Simulation summary

Q: What does SCAN give for La₂O₂(CO₃) in C2/c?
A: The ΔHf is -3.09 eV/atom.

Task: estimate the r²SCAN result for UZr3C4 in P2/c.
Answer: ΔHf -0.84 eV/atom